Computed values

ZnIn2SnO6 (R3)
functional: a search for surface states (r²SCAN)
remark: may differ on a face or cut of like energy; a learned potential puts a cut that couldn't be used 0.25 J/m² lower
calculated energy depth to which empty surface states extend into the bandgap: 0.00 eV
calculated extent of occupied surface states into the band gap: 0.65 eV
calculated energy range of the band gap covered by surface states: 0.65 eV

chromatite (calcium chromate)
functional: a search for surface states (r²SCAN)
calculated energy depth to which empty surface states extend into the bandgap: 0.01 eV
calculated extent of occupied surface states into the band gap: 0.20 eV
calculated energy range of the band gap covered by surface states: 0.21 eV

SnSb12O20 (I23, No. 197)
functional: a search for surface states (r²SCAN)
remark: a learned potential puts a cut that couldn't be used 0.08 J/m² lower; the crystal distorts in a learned potential
calculated energy depth to which empty surface states extend into the bandgap: 0.10 eV
calculated extent of occupied surface states into the band gap: 0.00 eV
calculated energy range of the band gap covered by surface states: 0.10 eV

Ag2MgSnTe4 (I-42m, No. 121)
functional: a search for surface states (r²SCAN+rVV10)
calculated energy depth to which empty surface states extend into the bandgap: 0.00 eV
calculated extent of occupied surface states into the band gap: 0.00 eV
calculated energy range of the band gap covered by surface states: 0.00 eV

Ga2GeS (I-42d, No. 122)
functional: a search for surface states (r²SCAN)
calculated energy depth to which empty surface states extend into the bandgap: 0.00 eV
calculated extent of occupied surface states into the band gap: 0.05 eV
calculated energy range of the band gap covered by surface states: 0.05 eV

strontium zirconium selenide (Pnma, No. 62)
functional: a search for surface states (r²SCAN+rVV10)
calculated energy depth to which empty surface states extend into the bandgap: 0.00 eV
calculated extent of occupied surface states into the band gap: 0.00 eV
calculated energy range of the band gap covered by surface states: 0.00 eV

IrP3O9 (P-1, No. 2)
functional: a search for surface states (r²SCAN)
remark: may differ on a face or cut of like energy
calculated energy depth to which empty surface states extend into the bandgap: 1.43 eV
calculated extent of occupied surface states into the band gap: 0.19 eV
calculated energy range of the band gap covered by surface states: 1.61 eV

stannite-type CuZn2GaSe4
functional: a search for surface states (r²SCAN+rVV10)
remark: may differ on a face or cut of like energy
calculated energy depth to which empty surface states extend into the bandgap: 0.00 eV
calculated extent of occupied surface states into the band gap: 0.00 eV
calculated energy range of the band gap covered by surface states: 0.00 eV

Ba4Lu6O13 (Iba2, No. 45)
functional: a search for surface states (r²SCAN)
remark: may differ on a face or cut of like energy
calculated energy depth to which empty surface states extend into the bandgap: 0.13 eV
calculated extent of occupied surface states into the band gap: 0.00 eV
calculated energy range of the band gap covered by surface states: 0.13 eV

CuIn3Sb2Te2 (P-4m2)
functional: a search for surface states (r²SCAN+rVV10)
remark: a narrow gap among heavy atoms, without spin-orbit coupling
calculated energy depth to which empty surface states extend into the bandgap: 0.00 eV
calculated extent of occupied surface states into the band gap: 0.00 eV
calculated energy range of the band gap covered by surface states: 0.00 eV

wurtzite-stannite copper cadmium germanium sulfide (Pmn21, No. 31)
functional: a search for surface states (r²SCAN)
calculated energy depth to which empty surface states extend into the bandgap: 0.00 eV
calculated extent of occupied surface states into the band gap: 0.00 eV
calculated energy range of the band gap covered by surface states: 0.00 eV

c-boron phosphide
functional: a search for surface states (r²SCAN)
calculated energy depth to which empty surface states extend into the bandgap: 0.79 eV
calculated extent of occupied surface states into the band gap: 0.02 eV
calculated energy range of the band gap covered by surface states: 0.81 eV

BaTe2 (I4/mcm)
functional: a search for surface states (r²SCAN+rVV10)
remark: may differ on a face or cut of like energy
calculated energy depth to which empty surface states extend into the bandgap: 0.02 eV
calculated extent of occupied surface states into the band gap: 0.00 eV
calculated energy range of the band gap covered by surface states: 0.02 eV

CuGa2AsTe2 (I-4m2)
functional: a search for surface states (r²SCAN+rVV10)
remark: may differ on a face or cut of like energy; a narrow gap among heavy atoms, without spin-orbit coupling
calculated energy depth to which empty surface states extend into the bandgap: 0.00 eV
calculated extent of occupied surface states into the band gap: 0.00 eV
calculated energy range of the band gap covered by surface states: 0.00 eV

Ag2MgSnSeS3 (Cm, No. 8)
functional: a search for surface states (r²SCAN+rVV10)
remark: a learned potential puts a cut that couldn't be used 0.16 J/m² lower
calculated energy depth to which empty surface states extend into the bandgap: 0.00 eV
calculated extent of occupied surface states into the band gap: 0.10 eV
calculated energy range of the band gap covered by surface states: 0.10 eV

InAlO3 (P63/mmc, No. 194)
functional: a search for surface states (r²SCAN)
calculated energy depth to which empty surface states extend into the bandgap: 0.57 eV
calculated extent of occupied surface states into the band gap: 0.64 eV
calculated energy range of the band gap covered by surface states: 1.21 eV

In2GeSe4 (C2/m, No. 12)
functional: a search for surface states (r²SCAN)
calculated energy depth to which empty surface states extend into the bandgap: 0.00 eV
calculated extent of occupied surface states into the band gap: 0.00 eV
calculated energy range of the band gap covered by surface states: 0.00 eV

Ge6SiO8 (F-43m)
functional: a search for surface states (r²SCAN)
remark: the crystal distorts in a learned potential
calculated energy depth to which empty surface states extend into the bandgap: 0.11 eV
calculated extent of occupied surface states into the band gap: 0.12 eV
calculated energy range of the band gap covered by surface states: 0.23 eV

Ag2AlBSe4 (I-4, No. 82)
functional: a search for surface states (r²SCAN+rVV10)
calculated energy depth to which empty surface states extend into the bandgap: 0.00 eV
calculated extent of occupied surface states into the band gap: 0.00 eV
calculated energy range of the band gap covered by surface states: 0.00 eV

CdAu2GeTe2Se2 (C2, No. 5)
functional: a search for surface states (r²SCAN+rVV10)
remark: may differ on a face or cut of like energy
calculated energy depth to which empty surface states extend into the bandgap: 0.00 eV
calculated extent of occupied surface states into the band gap: 0.10 eV
calculated energy range of the band gap covered by surface states: 0.10 eV

InGaN2 (Pmc21)
functional: a search for surface states (r²SCAN)
remark: may differ on a face or cut of like energy
calculated energy depth to which empty surface states extend into the bandgap: 0.00 eV
calculated extent of occupied surface states into the band gap: 0.02 eV
calculated energy range of the band gap covered by surface states: 0.03 eV

MgSb2Te4 (R-3m, No. 166)
functional: a search for surface states (r²SCAN+rVV10)
calculated energy depth to which empty surface states extend into the bandgap: 0.00 eV
calculated extent of occupied surface states into the band gap: 0.00 eV
calculated energy range of the band gap covered by surface states: 0.00 eV

Cu2CdSiTe2S2 (C2)
functional: a search for surface states (r²SCAN)
calculated energy depth to which empty surface states extend into the bandgap: 0.00 eV
calculated extent of occupied surface states into the band gap: 0.00 eV
calculated energy range of the band gap covered by surface states: 0.00 eV

Cd2GeO4 (Pnma)
functional: a search for surface states (r²SCAN)
calculated energy depth to which empty surface states extend into the bandgap: 0.01 eV
calculated extent of occupied surface states into the band gap: 0.05 eV
calculated energy range of the band gap covered by surface states: 0.06 eV